At the HSE06 level, MgCdF4 in I41/a, tetragonal shows a calculated minimum direct band gap of 6.80 eV.

At the HSE06 level, LiTl2AlF6 in Fm-3m, cubic shows a calculated minimum direct band gap of 5.51 eV.

At the r2SCAN+U level, CrWO4 in Cmmm shows a calculated minimum direct band gap of 1.67 eV.

At the HSE06 level, Lu2CI2 in R-3m, rhombohedral shows a calculated minimum direct band gap of 1.75 eV.

At the HSE06 level, Na2AuAs in P41 shows a calculated minimum direct band gap of 1.59 eV.

According to r2SCAN+rVV10, RbTlO in C2/m, monoclinic has a calculated minimum direct band gap of 2.03 eV.

At the HSE06 level, GeSbTe in P3m1, trigonal shows a calculated minimum direct band gap of 0.68 eV.

According to r2SCAN+U+rVV10, Cs2MoCl6 in I4/mmm, tetragonal has a calculated minimum direct band gap of 1.27 eV.

According to HSE06, CuFeSeI in P3m1, trigonal has a calculated minimum direct band gap of 2.31 eV.

At the r2SCAN+rVV10 level, VI3 in Cmcm, orthorhombic shows a calculated minimum direct band gap of 0.74 eV.

At the HSE06 level, MgGe2F6 in P21/c, monoclinic shows a calculated minimum direct band gap of 6.05 eV.

At the HSE06 level, Tl3PS3 in R3m, rhombohedral shows a calculated minimum direct band gap of 1.52 eV.

At the r²SCAN level, ZnVO2 in R-3m, rhombohedral shows a calculated minimum direct band gap of 0.70 eV.

At the r2SCANh level, RbAu3Se2 in P-3m1, trigonal shows a calculated minimum direct band gap of 2.84 eV and a crystal density of 7.67 g/cm^3.

According to HSE06, NaTlGa2S4 in P4/mcc, tetragonal has a calculated minimum direct band gap of 2.86 eV.

According to HSE06, CsVI3 in P63/mmc has a calculated minimum direct band gap of 3.80 eV.

At the HSE06 level, Tl2BiF5 in Cmcm, orthorhombic shows a calculated minimum direct band gap of 4.53 eV.

According to r2SCANh, LaBe2H7 in P41212, tetragonal has a calculated minimum direct band gap of 3.30 eV and a crystal density of 3.40 g/cm^3.

At the HSE06 level, RbGaH2 in Cmcm, orthorhombic shows a calculated minimum direct band gap of 1.65 eV.

At the r2SCANh level, Li4TiSe4 in I-42m, tetragonal shows a calculated minimum direct band gap of 3.38 eV, a crystal density of 3.08 g/cm^3 and an energy relative to competing phases of 21 meV per atom.

According to HSE06, Li4TiO4 in P-43m has a calculated minimum direct band gap of 6.48 eV, a crystal density of 2.74 g/cm^3 and an energy relative to competing phases of 90 meV per atom.

According to r²SCAN, Sc2Al4O9 in P-3c1, trigonal has a calculated minimum direct band gap of 5.17 eV.

At the r²SCAN level, FeCrF6 in R-3, rhombohedral shows a calculated minimum direct band gap of 1.60 eV.

According to r²SCAN, FeO(OH) in P1 has a calculated minimum direct band gap of 1.82 eV.